polar orthorhombic (Pca21) Hf0.5Zr0.5O2 with Eu on 6.25% of the cation sites and compensating vacancies on 1.56% of the O sites (relaxed lattice parameters and positions (zero stress), one Hf15Zr15Eu2O63 SQS, no configurational averaging) was studied in r2SCAN+rVV10 (remark: not checked against measurements), where its a lattice parameter equals 5.271 Å, its unit-cell parameter b equals 5.059 Å and its c-axis lattice parameter equals 5.096 Å.
Within r2SCAN+rVV10, one HF molecule in reduced-density amorphous SiO2 (at the saddle point of the hop through one cell's limiting aperture, a ring window of 9 Si and 9 O atoms, centered 2.56 Å from the closest atom of the undeformed glass, nearest contact H–O 2.08 Å) (remark: the glass is a bond-switching model; a lower path may be missing) is found to have a highest harmonic frequency of the guest (host atoms fixed) of 3930 cm-1, a 2nd highest guest harmonic frequency in the frozen-host approximation of 420 cm-1, a 3rd highest harmonic frequency of the guest (host atoms fixed) of 220 cm-1, a 4th highest harmonic frequency of the guest (host atoms fixed) of 140 cm-1 and a 5th highest harmonic frequency of the guest (host atoms fixed) of 70 cm-1.
Within r2SCAN with semicore states, an O atom (bonded to 1 In, 1 Ga and 1 Zn at 1.81 to 2.07 Å) in low-density non-crystalline InGaZnO4 (mass density 4.75 g/cm³) (quenched structure 8, no defects) (remark: such values missed their lab check; a learned potential made the glass) is found to have a ¹⁷O quadrupole coupling constant (C_Q) of 5.10 MHz.
the Σ9 (221)[1-10] symmetric tilt boundary in fcc Rh was studied in DFT-PBEsol (remark: the same calculation in r2SCAN missed its lab check), where its interfacial energy of the grain boundary equals 1.328 J/m^2.